First-principles data

r²SCAN run on TiIrZn (P63/mmc), (11-24) surface finished: work function = 4.18 eV